Computed values

HSE06 hybrid DFT run on Y₂Sc₃N₅ in No. 160 finished: theoretical direct band gap = 3.409 eV